First-principles data

Q: What does r2SCAN on r2SCAN+rVV10 geometries give for a surface Co atom (bonded to H and 9 Co, and to Si of the adsorbate; 0.1 Å above the adsorbate-free surface's top heavy atom; one of 2 alike) beside reacted SiH2Cl2 (split into Cl2Si (on Co) and 2 × H (on Co)) on clean (0001) surface of cobalt (1.19 nm⁻² coverage) (remark: other products may be lower)?
A: The Q_Bader of Co (ground state) is -0.20 e, the final-state Bader charge of Co, including the core-hole charge is -0.22 e, the local spin magnetic moment on Co in the ground state is 1.33 μ_B and the Co local magnetic moment (spin part, with core hole) is 0.22 μ_B.

Q: What does r2SCAN on r2SCAN+rVV10 geometries give for a surface Co atom (bonded to 7 Si, and to S of the adsorbate; 0.7 Å below the adsorbate-free surface's top heavy atom) beside reacted SOCl2 (split into OS (on Co and Si) and 2 × Cl (on Co and Si)) on bare CoSi2(111), ending in a Si-Co-Si trilayer (coverage 0.91 per nm²) (remark: other products may be lower)?
A: The Q_Bader of Co (ground state) is -1.00 e and the final-state Bader charge of Co, including the core-hole charge is -0.73 e.